First-principles data

At the r2SCAN level, CeCr2IO8 (#65) shows a sizes of spin moments (with spin-orbit coupling, Cr) of 2.37 μB. According to r2SCAN, ScNiPdPt (Pmmm) has a sizes of spin moments (with spin-orbit coupling, Ni) of 0.54 μB and a net spin moment (with spin-orbit coupling) of 0.55 μB per formula unit.